1. In4Se3S (P3m1), neutral S-on-Se antisite (site 3 of 3), 32-atom cell: HSE06@PBE calculated largest gap near E_F 1.123 eV, calculated E_LUMO − E_HOMO 1.123 eV
2. B2Co3Fe (Fmm2), Ru_Fe, 1 in 6: DFT (r2SCAN) (remark: doubtful: it includes the strain energy of another functional's geometry) substitution energy 0.69 eV
3. LiNa2O6Rh3 (C2/m): DFT-PBE calculated density 5.902 g/cm³, mean nearest-neighbor separation 2.139 Å, unit-cell edge length a 5.435 Å, b-axis length 9.407 Å, unit-cell edge length c 5.355 Å, β (conventional cell) 109.9 degrees
4. MoSeTe3W (P3m1), Bi_Se, 1 in 4: rev-vdW-DF2 (remark: doubtful) substitution energy 2.16 eV
5. wurtzite magnesium telluride (P63mc): DFT-PBE calculated band gap E_g 2.37 eV; vs lab value: band gap = 3.49 eV (β, wurtzite, direct)
6. rhombohedral graphite (carbon), ultrathin sheet, 2 layers: rev-vdW-DF2 mean nearest-neighbor separation 1.423 Å
7. Si5Sn (Imm2): PET-OMat-S (machine-learned potential) volume per atom 22.5 Å^3/atom
8. CdHgSe2 (P1), neutral V_Se (site 4 of 6), 24-atom cell: PBEsol0 calculated largest gap near E_F 1.930 eV, calculated E_LUMO − E_HOMO 1.930 eV
9. AlAs2Ga2P (P3m1): PBEsol+D3 calculated smallest direct gap 1.156 eV
10. Pt (platinum) (Fm-3m), (001)-oriented surface, 15.9 Å film: WC+SOC density of electronic states g(E) within roughly 0.2 eV on either side of the Fermi level 1.762 states/eV per atom
11. AlGaN3Y (Cm): optB88-vdW volume per atom 13.1 Å^3/atom
12. chalcopyrite silver gallium disulfide, neutral V_S, 32-atom cell, from the pure elements: MACE-MPA-0 (machine-learned potential) defect formation enthalpy ΔH_f 2.31 eV